* SrZnCdF6 (space group P312): DFT-r2SCAN highest zone-centre vibration of the computed cell 430.7 cm⁻¹, energy of mixing from SrZn2F6 and SrCd2F6 in the P-31m structure 6.523 meV/atom